Simulation summary

rhombohedral LaAlO₃ (R3̄c), -3% biaxial strain in the (0001) plane
functional: SG4
strain energy: 28.97 meV atom⁻¹
average in-plane stress (σ_xx + σ_yy)/2 (tensile > 0): -14.67 GPa

Ba3As2P4N8O6 (P-1), +2.4% uniaxial strain along [001]
functional: MACE-MPA-0 (machine-learned potential)
strain energy: 3.315 meV atom⁻¹
axial stress under uniaxial loading (tensile positive): 3.114 GPa

tetragonal Rb₂Sc₂F₄Br₃Cl (I4mm), -4.5% biaxial strain in the (001) plane, other dimensions held
functional: MACE-MPA-0 (machine-learned potential)
strain energy: 49.33 meV atom⁻¹
average in-plane stress (σ_xx + σ_yy)/2 (tensile > 0): -7.760 GPa

orthorhombic InGaAl₃P₅ (Imm2), +1% biaxial strain in the (001) plane, other dimensions held
functional: MACE-MPA-0+D3(BJ) (machine-learned potential)
strain energy: 2.621 meV atom⁻¹
average in-plane stress (σ_xx + σ_yy)/2 (tensile > 0): 1.942 GPa

BaSr3O4 (Pm-3m), +2% biaxial strain in the (001) plane
functional: PBEsol
strain energy: 7.356 meV atom⁻¹
average in-plane stress (σ_xx + σ_yy)/2 (tensile > 0): 3.276 GPa

tetragonal Ba₄Se₃Te (I4/mmm), +1% uniaxial strain along [110], other dimensions held
functional: WC
strain energy: 0.578 meV atom⁻¹
axial stress under uniaxial loading (tensile positive): 0.631 GPa

chalcopyrite AgAlTe₂, -1.6% biaxial strain in the (110) plane
functional: r2SCAN+D3(BJ)
strain energy: 3.774 meV atom⁻¹
average in-plane stress (σ_xx + σ_yy)/2 (tensile > 0): -1.248 GPa

orthorhombic AlB₂N₃ (Imm2), +2% biaxial strain in the (010) plane
functional: r²SCAN
strain energy: 11.68 meV atom⁻¹
average in-plane stress (σ_xx + σ_yy)/2 (tensile > 0): 13.03 GPa

W3MoSe2Te6 (P3m1), -1.2% uniaxial strain along [1-100]
functional: rVV10
strain energy: 1.435 meV atom⁻¹
axial stress under uniaxial loading (tensile positive): -1.534 GPa

tetragonal HfIr₂Ga (I4/mmm), -0.8% biaxial strain in the (001) plane
functional: PET-OMat-S (machine-learned potential)
strain energy: 1.739 meV atom⁻¹
average in-plane stress (σ_xx + σ_yy)/2 (tensile > 0): -2.208 GPa

FrK2F3 (P-3m1), +2.4% uniaxial strain along [0001]
functional: PBEsol
strain energy: 1.213 meV atom⁻¹
axial stress under uniaxial loading (tensile positive): 0.770 GPa

trigonal NaRhS₂ (P3̄m1), -1% uniaxial strain along [11-20]
functional: PBEsol
strain energy: 0.683 meV atom⁻¹
axial stress under uniaxial loading (tensile positive): -1.239 GPa